Computed values

A (10-10)-cut slab of TaCrAlC (slab thickness of about 8 Å, surface indexed in the ordered cell) was studied in PBEsol, where its WF equals 4.22 eV. a Mg6Ir2Ag(11-20) slab in P-3m1 (thickness t = 4.5 Å) was studied in LDA, where its WF equals 3.08 eV. a PtCu2Al(1 0 0) slab in I-4m2 (thickness t = 7.5 Å) was studied in r2SCAN+SOC, where its WF equals 4.67 eV. Within PBEsol, a (11-20)-cut slab of NbInS2 (approximately 8 Å thick, with Ta on the outermost Nb sites) is found to have a WF of 4.14 eV. Within r2SCAN, a two-dimensional crystal of TaSn3SSe7 in Pm (1-layer-thick film) is found to have a WF of 5.37 eV. Within HSE06, a Hf5Ga(0 1 0) slab in Cmmm (thickness t = 13.1 Å) is found to have a WF of 3.98 eV. Within HSEsol, the (1 1 1) surface plane of USi3 (uranium trisilicide) in Pm-3m (thickness t = 11.5 Å) is found to have a WF of 3.74 eV. The (110) surface of CrPd4 in I4/m (4.3 Å film) was studied in HISS (remark: not the ground state; doubtful), where its WF equals 4.54 eV. Within PBEsol, a V3W2Mo3(1 0 0) slab in Immm (thickness t = 4.6 Å) is found to have a WF of 4.21 eV. The (001) surface of TiMoSi in Pnma (12.0 Å film) was studied in HISS, where its WF equals 4.40 eV. Within PBEsol, the (10-11) surface of Zr6Fe7 in R-3m (4.2 Å film) is found to have a WF of 3.54 eV. an Ag2GaS3(0 1 0) slab in Cc (thickness t = 6.0 Å) was studied in PBEsol, where its WF equals 6.13 eV.